First-principles data

orthorhombic Ca2Pt4GaSi3 (C222), point defect As_{Si} (5-fold site), 1 of 9 replaced by optPBE-vdW (remark: doubtful: it includes the strain energy of another functional's geometry) => substitution energy E_sub 0.50 eV
Al2CS (P-4m2), Zn substituting for Al, 1 in 16 by WC (remark: doubtful: it includes the strain energy of another functional's geometry) => substitution energy E_sub 2.41 eV
monoclinic ordered In0.5Ga0.5N (Pm), point defect Zn_{Ga} (site 2 of 3), 1 of 6 replaced by PBEsol => substitution energy E_sub 2.21 eV
rhombohedral graphite (C) (R-3m), point defect S_{C}, 1 of 50 replaced by rMS-RPBEl (remark: doubtful: it includes the strain energy of another functional's geometry) => substitution energy E_sub 4.04 eV
CdZn4O5 (I-4), P substituting for O (next to 1 Cd and 3 Zn), 1 in 15 by r2SCAN => substitution energy E_sub 4.53 eV
tetragonal Ga4GeSb2Te (I-42m), point defect P_{Sb}, 1 of 10 replaced by HSE06 => substitution energy E_sub -0.30 eV
monoclinic Mg5Pd6Sn (P2/m), point defect Au_{Pd} (next to 7 Mg, 6 Pd and 1 Sn), 1 of 12 replaced by HSE06 (remark: doubtful: it includes the strain energy of another functional's geometry) => substitution energy E_sub 0.65 eV
β-InSe, point defect W_{In}, 1 of 16 replaced by rev-vdW-DF2 => substitution energy E_sub 3.61 eV
rhombohedral GeAs2Te4 (R-3m), point defect Rh_{Te} (3-fold site), 1 of 16 replaced by PET-OMat-S (machine-learned potential) (remark: doubtful: it includes the strain energy of another functional's geometry) => substitution energy E_sub 0.10 eV
Ta2GaC MAX phase, point defect La_{Ta}, 1 of 16 replaced by PET-MAD-S 1.6 (machine-learned potential) => substitution energy E_sub 2.18 eV
In3GaSe3S, point defect Sn_{Ga} in a sheet, 1 of 4 replaced by r²SCAN+rVV10 (remark: doubtful) => substitution energy E_sub 1.45 eV
rhombohedral Sc8C3NS3 (R-3m), point defect Hf_{Sc} (6-fold site), 1 of 16 replaced by optB88-vdW (remark: doubtful: it includes the strain energy of another functional's geometry) => substitution energy E_sub -0.13 eV
Ti3NbMn4 (Pmmm), Ta substituting for Ti (14-fold site), 1 in 12 by PET-OMAD-S (machine-learned potential) => substitution energy E_sub -0.11 eV
trigonal NbSnPtS6 (P3m1), point defect Al_{Pt}, 1 of 4 replaced by r2SCAN (remark: doubtful: it includes the strain energy of another functional's geometry) => substitution energy E_sub -1.11 eV
orthorhombic Ni4Cu3Al (Pmm2), point defect Sn_{Al}, 1 of 4 replaced by r2SCAN => substitution energy E_sub 1.85 eV
tetragonal CaHf3Pd12 (P4/mmm), point defect W_{Hf} (site 1 of 2), 1 of 6 replaced by PBEsol => substitution energy E_sub 3.72 eV
monoclinic LaZnC (C2/m), point defect Au_{Zn}, 1 of 8 replaced by PBEsol => substitution energy E_sub -0.76 eV
hexagonal AgIn (P6/mmm), point defect Pb_{Ag}, 1 of 18 replaced by r²SCAN+SOC (remark: doubtful: it includes the strain energy of another functional's geometry) => substitution energy E_sub 1.14 eV
ω-Ti, point defect As_{Ti} (11-fold site), 1 of 36 replaced by PBEsol => substitution energy E_sub -1.50 eV
tetragonal La4Pt (I4/m), point defect Ag_{Pt}, 1 of 5 replaced by r²SCAN+SOC => substitution energy E_sub 1.73 eV
InAlSe2 (Cc), Bi substituting for Se (site 2 of 2), 1 in 16 by LDA (remark: doubtful: it includes the strain energy of another functional's geometry) => substitution energy E_sub 2.18 eV
orthorhombic CaIrInGa2Al (Pmma), point defect Zr_{Ca}, 1 of 4 replaced by HSE06 (remark: doubtful: it includes the strain energy of another functional's geometry) => substitution energy E_sub 0.65 eV
CsRb2MgBr5 (Immm), Ca substituting for Rb, 1 in 8 by HSE06 (remark: doubtful: it includes the strain energy of another functional's geometry) => substitution energy E_sub 1.48 eV
orthorhombic ScHfPd4Si2 (Amm2), point defect As_{Si} (next to 6 Pd and 3 Sc), 1 of 8 replaced by SOGGA => substitution energy E_sub 0.43 eV